Simulation summary

crystal & system & method & remark & result \\
\hline
alpha-Al$_2$O$_3$ & $\mathrm{C_{O}}$-$\mathrm{F_{O}}$ associate, charge +1, spin 1, about C1 symmetry, nucleus: O with 4 Al at 1.84 to 2.01 Å, 2.73 Å from the atom with the most spin & DD-PBE0 on HSE06 geometries & the ground state is unsure & Fermi contact hyperfine coupling a$_{iso}$ of ¹⁷O -13.3 MHz; anisotropic part b of the ¹⁷O hyperfine interaction (A∥ = a$_{iso}$ + 2b) -3.51 MHz; nuclear quadrupole coupling constant of ¹⁷O 2.40 MHz; atomic spin population (Voronoi partitioning) 0.043 electrons \\
monoclinic ZrO$_2$ & $\mathrm{Ga_{Zr}}$-$\mathrm{Ta_{Zr}}$ associate, charge +1, spin 1/2, about C1 symmetry, nucleus: O with 1 Ga at 1.91 Å and 2 Zr at 2.04 to 2.15 Å, 2.74 Å from the atom with the most spin & r²SCAN on HSE06 geometries & a lower, rearranged state exists; in a test radical the isotropic part was over 25% off the all-electron value & Fermi contact hyperfine coupling a$_{iso}$ of ¹⁷O -6.38 MHz; anisotropic part b of the ¹⁷O hyperfine interaction (A∥ = a$_{iso}$ + 2b) -6.53 MHz \\